DFT results

We ran PET-OMat-S (machine-learned potential) on a neutral native Sb interstitial in monoclinic LaRhSb2 (space group C2/m, monoclinic) (32-atom host supercell, chemical potentials taken from the elemental phases) and found that its energy of formation is 1.95 eV.

We ran PET-OMAD-S (machine-learned potential) on the (001) monoclinic Ta2V2C3 surface (space group C2/m, monoclinic) (10.0 Å slab) and found that its surface energy γ is 2.32 J/m2.

We ran vdW-DF-cx on substitutional Nb on the Zr site (next to 3 Si and 4 Zn) in monoclinic Zr2ZnSi (space group C2, monoclinic) (site fraction 1/14) and found that its density of states within about 0.4 eV of the Fermi energy is 0.660 states/eV per atom.

When the (110) orthorhombic Sr3Cu2Ge3 surface (space group Cmcm, orthorhombic) (7.9 Å slab) is calculated with r2SCAN, the work function is 3.04 eV.

When orthorhombic WMo (space group Amm2, orthorhombic) is calculated with r2SCAN, the density of states within about 0.4 eV of the Fermi energy is 0.545 states/eV per atom.

We ran PBEsol on the (010) monoclinic InGa3AsSb3 surface (space group Cm, monoclinic) (11.0 Å slab) and found that its surface energy γ is 0.38 J/m2.

When the (111) cubic Ti3In surface (space group Pm-3m, cubic) (7.1 Å slab) is calculated with PBEsol, the work function is 4.33 eV.

When the (10-10) hexagonal ZrRhGa surface (space group P-62m, hexagonal) (18.7 Å slab) is calculated with r2SCAN+SOC (remark: doubtful: it includes the strain energy of another functional's geometry), the surface energy γ is 2.09 J/m2.

We ran PBEsol on a neutral interstitial O atom in cubic CrRh7 (space group Fm-3m, cubic) (32 atoms/cell) and found that its density of states within about 0.4 eV of the Fermi energy is 1.176 states/eV per atom, its spin polarization near the Fermi level is 12.05 %, its total magnetization of the cell is 4.804 μ_B and its maximum spin magnetic moment on a single atom is 2.103 μ_B.

We ran r2SCAN on neutral Si on the Ge site (site 3 of 5) in monoclinic Sn4SiGe5 (space group Cm, monoclinic) (30-atom host supercell, chemical potentials taken from the elemental phases) and found that its energy of formation is 0.17 eV.

When Cu3AgCd2Ge2S2Te6 (space group P1) is calculated with MACE-MPA-0 (machine-learned potential), the K0 is 43 GPa.

When a 2D sheet of PbZnTe2 is calculated with HSE06, the ionisation energy is 5.81 eV.